First-principles data

## Si3N4(0001) (β phase, NH2: 6.0 nm⁻², NH: 6.0 nm⁻²), C atom (bonded to H, O and 2 C; one of 4 alike) of intact adsorbed Ti(OiPr)4, adsorbed at a surface density of 0.67 × 10¹⁴ per cm²
HSE06 ΔSCF on r2SCAN+rVV10 geometries results
remark: not checked against measurements
core-level C 1s binding-energy shift (relative to C bonded to H, O and 2 C in gaseous Ti(OiPr)4): -1.37 eV

## clean Ru(0001) surface, C atom (bonded to N and 3 C; one of 2 alike) of intact adsorbed SiH2(NHtBu)2, adsorbed at a surface density of 0.63 × 10¹⁴ per cm²
PBEsol ΔSCF on r2SCAN+rVV10 geometries results
remark: its lab check passed, but had no case like this; at best metastable, as a reacted form is lower
C 1s BE (vs. E_F, one-point calibration to experiment): 285.79 eV

## adsorbed Al(CH3)3 on Rh(211) with preadsorbed Cl at 5.6 atoms/nm², 1.07 nm² surface supercell
r2SCAN+rVV10//rev-vdW-DF2 results
remark: the same calculation in rev-vdW-DF2 missed its lab check on clean surfaces; a bond is so stretched that an adsorbate may be little more than its pieces; an adsorbed state may be short-lived; it may split as it lands; the slab's lower magnetic state isn't used
binding energy to the surface (negative if bound): -2.30 eV
weakening of adsorption relative to the clean surface (positive if weaker): 0.54 eV

## Al3Ni in Pnma, #62, one extra Al atom, on a Ni site, having kicked out the Ni atom
r2SCAN + dilute-defect thermodynamics results
remark: not checked against measurements
effective E_f of the defect in stoichiometric material at low T: 2.10 eV

## low-density a-InGaZnO4 (ρ = 4.75 g/cm³), In atom (neighbours O at 2.06, 2.06, 2.10, 2.16 and 2.35 Å; nearest metal Ga at 3.17 Å; 6.18 Å from the defect) at an O vacancy (charge +1; the missing O was bonded to 1 In, 1 Ga and 2 Zn; nearest metals Ga at 2.0 Å, In at 2.1 Å, Zn at 2.7 Å, Zn at 2.8 Å and In at 3.3 Å)
LAK on r2SCAN geometries results
remark: not checked against measurements; a learned potential made the glass; the isotropic part lacks core polarization; this form is never the stable one in HSE06
isotropic ¹¹⁵In HFCC: 77.4 MHz
weakest principal hyperfine coupling to the indium-115 nucleus: 74.8 MHz
¹¹⁵In A-tensor principal value (middle by absolute value): 75.0 MHz
¹¹⁵In hyperfine coupling tensor principal component (largest in magnitude): 82.5 MHz

## the reaction SiH3N(CH3)2* → SiH2N(CH3)2* + H* on Si-terminated PtSi(011) (axes b < a < c) precovered with 3.8 CH2CHCH2 per nm², 1.58 nm² cell
harmonic transition-state theory on RPBE//rev-vdW-DF2 results
remark: may be too fast, as any rise to the separated fragments isn't counted; the reactant is unbound in this method, so this means little
log10(k_1/s⁻¹), forward step, T = 200 °C: -4.7
log10(k_1/s⁻¹), forward step, T = 300 °C: -2.2
log10(k_1/s⁻¹), forward step, T = 400 °C: -0.4

## interstitial H in amorphous In-Hf oxide (In:Hf = 5:1), 155-atom sample no. 6
HSE06 + transition-state theory with r2SCAN prefactors results
remark: a learned potential made the glass; the activation energy is too high, to judge by measurements on In-Ga-Zn oxides
log10(D [cm²/s]) (q = +1, T = 100 °C): -22.1
log10(D [cm²/s]) (q = +1, T = 200 °C): -17.4
log10(D [cm²/s]) (q = +1, T = 300 °C): -14.4
log10(D [cm²/s]) (q = +1, T = 400 °C): -12.2

## gaseous RuCl2(OH), name: dichloro(hydroxo)ruthenium
G0W0@ωB97X-D3(BJ)//ωB97X-D3(BJ) results
remark: not checked against measurements; a ground state's spin is unsure
negative of the energy of occupied level 1 relative to vacuum, counted from the highest, degenerate levels grouped: 9.6 eV
negative of the energy of occupied level 2 relative to vacuum, counted from the highest, degenerate levels grouped: 10.4 eV
negative of the energy of occupied level 3 relative to vacuum, counted from the highest, degenerate levels grouped: 10.6 eV
negative of the energy of occupied level 4 relative to vacuum, counted from the highest, degenerate levels grouped: 11.2 eV
negative of the energy of occupied level 5 relative to vacuum, counted from the highest, degenerate levels grouped: 11.3 eV
negative of the energy of occupied level 6 relative to vacuum, counted from the highest, degenerate levels grouped: 11.8 eV

## decomposition of adsorbed MoOCl4 to adsorbed MoCl4 and adsorbed O on silicon-terminated tetragonal MoSi2(112) with 16.9 extra silicon atoms preadsorbed per square nanometer, 1.24 nm² surface supercell
rev-vdW-DF2 results
remark: this method missed its lab check on clean surfaces' barriers; the layer has a lower arrangement that the search missed; the surface itself rearranges; counts from the reactant's rearranged layer; only an estimate, as no saddle converged; the clean surface's value is doubtful
transition-state destabilisation relative to the clean surface, both energies referenced to the gas (positive = less stable): 0.01 eV

## polar Pca2_1 HfO2(001) slab between two RhAl(110) electrodes held at the same potential, 8 cation planes thick, CsCl-type RhAl strained to fit the film, abrupt single-domain model, polarization counted from cubic fluorite, polarized from bottom to top, with one O moved from the film's outermost layer into the electrode at the bottom interface, one per 79 Å², neutral cell
LDA on r2SCAN+rVV10 geometries results
remark: the same calculation in r2SCAN+rVV10 missed its lab check; an electrode reconstructed
E(O moved into electrode) − E(O on its original site): 1.74 eV

## layered hexagonal phase of AlN containing magnesium at 16.7% and germanium at 16.7% of the cation sites, constrained to stay flat, fully relaxed, single Al32Mg8Ge8N48 SQS
LDA results
remark: not checked against measurements
ΔE relative to wurtzite: 214.9 meV per formula unit

## zincblende gallium phosphide, rhodium-for-gallium substitution (Rh_Ga), minimum-energy configuration at every charge state
r²SCAN results
remark: not checked against measurements
defect relaxation volume in charge state +1 at E_F = E_VBM: -3.1 Å^3
relaxation volume ΔV_rel of the +1 charge state, Fermi energy at the conduction band edge: -6.2 Å^3
min. slope of formation energy vs. (001) biaxial tensile strain across orientational variants of the defect, q = +1, E_F = VBM: -16 meV/%
maximum dE_f/dε over defect orientations for biaxial tensile strain in the (001) plane, q = +1, E_F at the VBM: 37 meV/%
minimum ∂E_form/∂ε over orientations, uniaxial tension along [110] with lateral relaxation, charge state +1, Fermi level at E_v: -43 meV/%
max. dE_f/dε over orientations (uniaxial stress ∥ [110], tensile ε > 0, q = +1, E_F = E_VBM): 27 meV/%

## hydroxylated α-cristobalite SiO2(101) (single silanols, 4.9 OH/nm²), loss peak (mostly the symmetric C-H stretch of CH3 bonded to Si) in the infrared difference spectrum (after less before, reacting groups only, field normal to the surface, 20 cm-1 line width) of the step O-SiMe3* + BCl3 → O-BCl2* + SiMe3Cl (earlier: SiMe3(NMe2) binds at O-H and loses NMe2 as HNMe2), 1.6 nm² supercell
r2SCAN+rVV10 results
remark: not checked against measurements; the product may have lower forms
I_IR lost per cell (one line of equal height): 2.1 km/mol

## CuBe in Pm-3m, in tension along [110], other stresses relaxed
r²SCAN results
dilatation at 1% applied strain in tension: 0.5 %
dilatation at 2.5% applied strain in tension: 1.2 %
dilatation at 5% applied strain in tension: 2.7 %

## Ni(tmeda)(C2H5)Cl adsorbed on Al-terminated Ni2Al3(10-11), tmeda: tetramethylethylenediamine
optB88-vdW//rev-vdW-DF2 results
remark: the same calculation in rev-vdW-DF2 missed its lab check; a bond is so stretched that an adsorbate may be little more than its pieces; a pose with a barely broken bond is lower; some starts fell apart, so it may be short-lived
formation energy referenced to solid Ni and gas-phase CH4, NH3, HCl and H2: 3.50 eV

## amorphous gallium zinc oxide with an atomic Ga:Zn ratio of 5:1, Ga atom (neighbours O at 1.83, 1.84, 1.86 and 1.87 Å; nearest metal Ga at 3.06 Å; 2.59 Å from the defect) at interstitial H (charge 0; as unbonded H; nearest metals Zn at 2.4 Å, Ga at 2.6 Å, Ga at 2.7 Å, Ga at 2.7 Å and Ga at 2.8 Å)
LAK on r2SCAN geometries results
remark: a learned potential made the glass; this form is never the stable one in HSE06
s-projected atomic spin population (PAW sphere): -0.003 electrons
p-projected spin density integrated over the atomic PAW sphere: -0.003 electrons
local d spin magnetization in the PAW sphere: 0.001 electrons

## rock salt ZnO with Co on 8.33% of the cation sites, stress-free, one quasi-random Zn44Co4O48 cell
r2SCAN+rVV10 results
V/N_cation: 19.22 Å^3
spin-only net moment per cell, calculation started from ferromagnetic alignment: 12 μ_B

## amorphous gallium zinc oxide with an atomic Ga:Zn ratio of 2:1, O atom (of a hydroxyl; neighbours Ga at 1.92 Å (which has 4 O), Ga at 1.94 Å (5 O); H at 0.990 Å; 0.99 Å from the defect) at interstitial H (charge +1; as a hydroxyl; nearest metals Ga at 2.4 Å, Ga at 2.4 Å, Ga at 2.6 Å, Ga at 2.9 Å and Ga at 2.9 Å), broadened by 1 eV, energy scale aligned to the experimental peak of ZnO
r2SCAN with a full core hole results
remark: such values missed their lab check; a learned potential made the glass; includes a lasting rearrangement of the glass
O K-edge absorption threshold (taken at a cross-section of 0.25 Mb): 534.24 eV
O K-edge XAS centroid (528–548 eV): 539.60 eV
location of the 1st of 2 maxima in the O K-edge absorption cross-section: 536.3 eV
energy of the 2nd of 2 peaks in the O K-edge XANES: 538.8 eV

## cyclic CCCHCHCHCH adsorbed on the Pt(111) surface
rev-vdW-DF2 results
remark: this method missed its lab check
E_f (vs. CH4(g), H2(g)): 6.17 eV

## Ni3Si in Pm-3m, Co migration by the vacancy mechanism, on Ni's site, paired with a vacancy of Ni, rich limits set by the pure elements or spontaneous vacancies, ignoring other compounds
PBEsol on r2SCAN geometries results
remark: the same calculation in r2SCAN missed its lab check; an upper bound; diffusion in real samples may be far faster
diffusion activation energy at the equilibrium vacancy concentration under Ni-rich conditions: 2.94 eV
diffusion activation energy at the equilibrium vacancy concentration under Si-rich conditions: 2.23 eV

## gaseous RuH(CH2CHCHCH2)(CH3)(CO)2
ωB97X-D3(BJ) results
remark: a species has a lower, rearranged form
dipole moment: 2.15 D

## gas-phase proton-transfer reaction MoO2(CH3O)Br + CH3OH → MoO2(CH3O)2 + HBr
ωB97X-D3(BJ) results
Mo–Br interatomic distance for the bond that reacts in the first reactant: 2.41 Å
Mo-Br Mayer BO (reacting bond, reactant 1): 0.97
Mo Hirshfeld charge (first reactant): 0.91 e
length of the reacting H–O bond in the second reactant: 0.96 Å
Mayer bond order of the reacting H-O bond in the second reactant: 0.98

## surface reaction AlH(CH3)2* → AlH(CH3)* + CH3* on θ-phase CuAl2(101) (Al/Cu termination)
rev-vdW-DF2 results
remark: this method missed its lab check; it probably has a faster way to split
energy barrier for the surface reaction from the adsorbed initial state: 0.25 eV
apparent activation barrier, referenced to the gas-phase reactant: -1.11 eV

## adsorbed RuO4 on Si(111):Cl with every surface Si site bearing one Cl, adsorbed as the whole molecule, 0.87 per square nanometre
HSE06-D3//r2SCAN+rVV10 results
remark: not checked against measurements; at best metastable, as a reacted form is lower in r2SCAN+rVV10
ΔE_ads (negative means binding): -0.30 eV